DFT results

With r2SCAN meta-GGA, we obtain for Sn2PtMg [Fm-3m] a filled d-band upper edge position of -1.81 eV.
With r2SCAN meta-GGA, we obtain for palladium diarsenide (PdAs2) [Pa-3] a filled d-band upper edge position of -2.68 eV.